Simulation summary

Q: What does ωB97M(2)//PBE0-D3(BJ) give for the gas-phase reaction NiCp2 + H2 → NiCpH + CpH (remark: not checked against measurements; oxidative addition wasn't searched)?
A: The activation enthalpy at 298 K (one step, from separated reactants) is 189.9 kJ/mol.

Q: What does r²SCAN-D4//ωB97X-D3(BJ) give for gas-phase ligand exchange between TiCl₄ and SiH(CH₃)₃ to form TiHCl₃ and SiCl(CH₃)₃ (remark: not checked against measurements)?
A: The activation enthalpy at 298 K (from separated reactants, singlet path) is 96.8 kJ/mol.

Task: estimate the CCSD(T)//PBE0-D3(BJ) result for the gas-phase reaction BCl2(NEtMe) → BHCl2 + MeN=CHMe (remark: not checked against measurements).
Answer: activation enthalpy at 298 K (one step) 249.8 kJ/mol

Q: What does r²SCAN-D4//PBE0-D3(BJ) give for the gas-phase reaction W(OMe)6 + H2O → W(OH)(OMe)5 + MeOH (remark: not checked against measurements; the barrier from the reactants' complex may be much higher)?
A: The activation enthalpy at 298 K (one step, from separated reactants) is 47.1 kJ/mol.

Q: What does ωB97M-V//PBE0-D3(BJ) give for the gas-phase reaction Ru(EtCp)(dmpd) + H2O → Ru(dmpd)(OH) + EtCpH (dmpd: 2,4-dimethylpentadienyl) (remark: not checked against measurements; the saddle lies below the separated products; the barrier from the reactants' complex may be much higher)?
A: The activation enthalpy at 298 K (one step, from separated reactants) is 182.0 kJ/mol, the Gibbs energy of activation at 298 K and 1 bar (one step, from separated reactants) is 228 kJ/mol, the Gibbs energy of activation at 500 K and 1 bar (one step, from separated reactants) is 260 kJ/mol and the Gibbs energy of activation at 700 K and 1 bar (one step, from separated reactants) is 291 kJ/mol.

Q: What does CCSD(T)//PBE0-D3(BJ) give for the gas-phase reaction GeI4 + HF → GeFI3 + HI (remark: not checked against measurements; the barrier from the reactants' complex may be much higher)?
A: The activation enthalpy at 298 K (one step, from separated reactants) is 137.0 kJ/mol.

Q: What does r²SCAN-D4//PBE0-D3(BJ) give for the gas-phase reaction GaH2(NMe2) → GaH3 + MeN=CH2 (remark: not checked against measurements; the saddle lies below the separated products)?
A: The activation enthalpy at 298 K (one step) is 146.8 kJ/mol.

Q: What does ωB97M-V//PBE0-D3(BJ) give for the gas-phase reaction Y(OMe)3 + H2O → Y(OH)(OMe)2 + MeOH (remark: not checked against measurements; the saddle lies below the separated products; the reactants first form a complex; the barrier from the reactants' complex may be much higher)?
A: The activation enthalpy at 298 K (one step, from separated reactants) is -75.6 kJ/mol, the Gibbs energy of activation at 298 K and 1 bar (one step, from separated reactants) is -28 kJ/mol, the Gibbs energy of activation at 500 K and 1 bar (one step, from separated reactants) is 6 kJ/mol and the Gibbs energy of activation at 700 K and 1 bar (one step, from separated reactants) is 39 kJ/mol.

Task: estimate the ωB97M-V//PBE0-D3(BJ) result for the gas-phase reaction Ge(NMe2)4 + HF → GeF(NMe2)3 + HNMe2 (remark: not checked against measurements; the reactants first form a complex; the barrier from the reactants' complex may be much higher).
Answer: activation enthalpy at 298 K (one step, from separated reactants) -3.7 kJ/mol, Gibbs energy of activation at 298 K and 1 bar (one step, from separated reactants) 39 kJ/mol, Gibbs energy of activation at 500 K and 1 bar (one step, from separated reactants) 68 kJ/mol and Gibbs energy of activation at 700 K and 1 bar (one step, from separated reactants) 98 kJ/mol

Q: What does ωB97M-V give for the gas-phase reaction MoO2(acac)2 + NH3 → MoO2(NH2)(acac) + Hacac (acac: acetylacetonato) (remark: not checked against measurements; the saddle lies below the separated products; the barrier from the reactants' complex may be much higher)?
A: The activation enthalpy at 298 K (one step, from separated reactants) is 22.5 kJ/mol, the Gibbs energy of activation at 298 K and 1 bar (one step, from separated reactants) is 72 kJ/mol, the Gibbs energy of activation at 500 K and 1 bar (one step, from separated reactants) is 105 kJ/mol, the Gibbs energy of activation at 700 K and 1 bar (one step, from separated reactants) is 138 kJ/mol and the activation entropy at 298 K and 1 bar (one step, from separated reactants) is -165 J/(mol K).

Q: What does CCSD(T)//PBE0-D3(BJ) give for the gas-phase reaction ZnMe(NHEt) → ZnMe(NH2) + C2H4 (remark: not checked against measurements)?
A: The activation enthalpy at 298 K (one step) is 263.7 kJ/mol.

Q: What does r²SCAN-D4//PBE0-D3(BJ) give for the gas-phase reaction AlMe2(OiPr) + HF → AlMe2F + iPrOH (remark: not checked against measurements; the reactants first form a complex; the barrier from the reactants' complex may be much higher)?
A: The activation enthalpy at 298 K (one step, from separated reactants) is -45.5 kJ/mol.

Q: What does r²SCAN-D4//PBE0-D3(BJ) give for the gas-phase reaction SiH3Cl + NH3 → SiH2Cl(NH2) + H2 (remark: not checked against measurements; the barrier from the reactants' complex may be much higher)?
A: The activation enthalpy at 298 K (one step, from separated reactants) is 120.0 kJ/mol.

Task: estimate the ωB97M-V//ωB97X-D3(BJ) result for the gas-phase reaction CoCp(CO)2 + SiCl(OSiH3)3 → CoCl(CO)2 + Si(OSiH3)3(cyclo[CHCHCHCHCH]) (second reactant: a molecular model of a chloride; surface modeled: silica) (remark: not checked against measurements).
Answer: activation enthalpy at 298 K (from separated reactants, singlet path) 165.2 kJ/mol

Task: estimate the CCSD(T)//PBE0-D3(BJ) result for the gas-phase reaction TiCl3(OEt) → TiHCl3 + MeCHO (remark: not checked against measurements; the saddle lies below the separated products).
Answer: activation enthalpy at 298 K (one step) 231.5 kJ/mol

Task: estimate the PBE0-D3(BJ)//ωB97X-D3(BJ) result for the gas-phase ligand exchange SiH3N(CH3)2 + Al(CH3)2Cl → SiH2ClN(CH3)2 + AlH(CH3)2 (remark: not checked against measurements; the saddle lies below the separated products).
Answer: activation enthalpy at 298 K (from separated reactants, singlet path) 28.8 kJ/mol

Task: estimate the PBE0-D3(BJ) result for the gas-phase reaction Zn(OtBu)2 + NH3 → Zn(NH2)(OtBu) + tBuOH (remark: not checked against measurements; the saddle lies below the separated products; the reactants first form a complex; the barrier from the reactants' complex may be much higher).
Answer: activation enthalpy at 298 K (one step, from separated reactants) -11.6 kJ/mol and activation entropy at 298 K and 1 bar (one step, from separated reactants) -159 J/(mol K)

Q: What does PW6B95-D3(BJ)//ωB97X-D3(BJ) give for the addition reaction Rh(acac)(g) + CH₄(g) → RhH(acac)(CH₃)(g) (acac: acetylacetonate) (remark: the same calculation in ωB97M-V missed its lab check on activation energies; a ground state's spin is unsure)?
A: The activation enthalpy at 298 K (from separated reactants, singlet path) is -16.4 kJ/mol.

Task: estimate the ωB97M(2)//PBE0-D3(BJ) result for the gas-phase reaction Al(NMe2)3 → AlH(NMe2)2 + MeN=CH2 (remark: not checked against measurements).
Answer: activation enthalpy at 298 K (one step) 185.0 kJ/mol

Task: estimate the PBE0-D3(BJ)//ωB97X-D3(BJ) result for the gas-phase reaction H2O + SiCl(OSiH3)3 → HCl + Si(OH)(OSiH3)3 (second reactant: a molecular model of a chloride; surface modeled: silica) (remark: not checked against measurements).
Answer: activation enthalpy at 298 K (from separated reactants, singlet path) 65.1 kJ/mol

Q: What does ωB97M-V//PBE0-D3(BJ) give for the gas-phase reaction Sb(OMe)3 + NH3 → Sb(NH2)(OMe)2 + MeOH (remark: not checked against measurements; the barrier from the reactants' complex may be much higher)?
A: The activation enthalpy at 298 K (one step, from separated reactants) is 52.5 kJ/mol, the Gibbs energy of activation at 298 K and 1 bar (one step, from separated reactants) is 100 kJ/mol, the Gibbs energy of activation at 500 K and 1 bar (one step, from separated reactants) is 133 kJ/mol and the Gibbs energy of activation at 700 K and 1 bar (one step, from separated reactants) is 165 kJ/mol.

Task: estimate the ωB97M-V//ωB97X-D3(BJ) result for the gas-phase reaction SiCl3(CH2CH2CH3) + Si(NH2)(OSiH3)3 → Si(OSiH3)3(NHSiCl2(CH2CH2CH3)) + HCl (second reactant: a molecular model of an amino group on oxide; surface modeled: silicon oxynitride) (remark: not checked against measurements).
Answer: activation enthalpy at 298 K (from separated reactants, singlet path) 40.6 kJ/mol

Q: What does PW6B95-D3(BJ)//ωB97X-D3(BJ) give for the reaction of SiCl₄ with CH₃OH to form SiCl₃OCH₃ and HCl in the gas phase (remark: the same calculation in ωB97M-V missed its lab check on activation energies)?
A: The activation enthalpy at 298 K (from separated reactants, singlet path) is 66.8 kJ/mol.

Task: estimate the PBE0-D3(BJ) result for the gas-phase reaction Si(OEt)4 + NH3 → Si(NH2)(OEt)3 + EtOH (remark: not checked against measurements; the barrier from the reactants' complex may be much higher).
Answer: activation enthalpy at 298 K (one step, from separated reactants) 107.8 kJ/mol and activation entropy at 298 K and 1 bar (one step, from separated reactants) -160 J/(mol K)

Q: What does r²SCAN-D4//PBE0-D3(BJ) give for the gas-phase reaction HfCp2Me2 + NH3 → HfCp2Me(NH2) + CH4 (remark: not checked against measurements; the barrier from the reactants' complex may be much higher)?
A: The activation enthalpy at 298 K (one step, from separated reactants) is 68.7 kJ/mol.

Q: What does CCSD(T)//ωB97X-D3(BJ) give for SiF₄ + Si₂H₆ → SiH₃SiF₃ + SiH₃F (silylation, gas phase) (remark: not checked against measurements)?
A: The activation enthalpy at 298 K (from separated reactants, singlet path) is 257.6 kJ/mol.

Q: What does ωB97M-V//PBE0-D3(BJ) give for the gas-phase reaction Ta(iPr)F4 → TaHF4 + propene (remark: not checked against measurements)?
A: The activation enthalpy at 298 K (one step) is 134.7 kJ/mol, the Gibbs energy of activation at 298 K and 1 bar (one step) is 140 kJ/mol, the Gibbs energy of activation at 500 K and 1 bar (one step) is 144 kJ/mol and the Gibbs energy of activation at 700 K and 1 bar (one step) is 148 kJ/mol.

Q: What does ωB97M-V//PBE0-D3(BJ) give for the gas-phase reaction Zn(NEt2)2 → Zn(NHEt)(NEt2) + C2H4 (remark: not checked against measurements)?
A: The activation enthalpy at 298 K (one step) is 267.3 kJ/mol, the Gibbs energy of activation at 298 K and 1 bar (one step) is 264 kJ/mol, the Gibbs energy of activation at 500 K and 1 bar (one step) is 261 kJ/mol and the Gibbs energy of activation at 700 K and 1 bar (one step) is 258 kJ/mol.

Task: estimate the CCSD(T)//ωB97M-V result for the gas-phase reaction Ir(C5Me5)(C2H4)2 + NH3 → Ir(NH2)(C2H4)2 + C5Me5H (remark: not checked against measurements; the saddle lies below the separated products; the barrier from the reactants' complex may be much higher).
Answer: activation enthalpy at 298 K (one step, from separated reactants) 200.1 kJ/mol

Task: estimate the PBE0-D3(BJ)//ωB97X-D3(BJ) result for the reaction of SiH₂I₂ with HCl to form SiHClI₂ and H₂ in the gas phase (remark: the same calculation in ωB97M-V missed its lab check on activation energies).
Answer: activation enthalpy at 298 K (from separated reactants, singlet path) 137.6 kJ/mol

Task: estimate the r²SCAN-D4//PBE0-D3(BJ) result for the gas-phase reaction NbH(OEt)4 → Nb(OEt)3 + EtOH (remark: not checked against measurements; the saddle lies below the separated products).
Answer: activation enthalpy at 298 K (one step) 203.8 kJ/mol

Q: What does PBE0-D3(BJ)//ωB97X-D3(BJ) (ωB97X-V for some structures) give for the gas-phase addition MoOF4 + CH3OH → Mo(CH3O)(OH)F4 (remark: not checked against measurements)?
A: The activation enthalpy at 298 K (from separated reactants, singlet path) is 72.6 kJ/mol.